Q: What does rVV10 give for a P atom occupying a Se lattice site (site 2 of 2) in rhombohedral Pt3Se4 (platinum selenide) (R-3m, rhombohedral) (1 out of 16)?
A: The electronic density of states near the Fermi level (within about 0.4 eV) is 0.351 states/eV per atom.